MS0 gives MgPtAu6 [I4/mmm] an E_form of -0.27 eV per atom. HSE06 hybrid DFT gives Cs₃NbO₄ [#121] an E_form of -2.23 eV per atom.